Compound; Space group; System; Theory; Result
Ag2LiFrS2; #12; -; DFT-PBEsol; calculated bandgap 1.98 eV
Zn3Cu2Au3; #189; Ga_Au center, substitution level 1/9; PET-OMat-S (machine-learned potential); substitutional energy 0.31 eV
Ga8ZnRu3Sc3; #221; widely separated impurity pair; DFT-HSE06; N(E) within ~0.4 eV of EF 0.312 states/eV per atom
Al6SO2Se6; #44; -; MACE-MPA-0 (machine-learned potential); cell volume per atom 24.1 Å³ per atom